Simulation summary

Within DFT (r2SCAN), Cl on C's site next to P on C's site in 4H-SiC [P63mc] (4H polytype, charge -1, C1 symmetry, atom: the defect's P, with 4 Si as neighbours) is found to have an on-site IFC along the stiffest principal axis (rest of the lattice fixed) of 31.6 eV/Å², a middle eigenvalue of the on-site force-constant matrix with all other atoms held fixed of 28.4 eV/Å² and an on-site IFC (softest axis, other atoms fixed) of 20.5 eV/Å².

Within DFT (r2SCAN), the Sn–H complex (Sn_Hf–H_i) in monoclinic HfO2 [P2_1/c] (charge -1, C1 symmetry, atom: the defect's H, with 3 Hf and 4 O as neighbours) is found to have an on-site IFC along the stiffest principal axis (rest of the lattice fixed) of 7.62 eV/Å², a middle eigenvalue of the on-site force-constant matrix with all other atoms held fixed of 6.73 eV/Å², an on-site IFC (softest axis, other atoms fixed) of 2.89 eV/Å² and a ΔZPE (H − D, harmonic approximation) of 65 meV.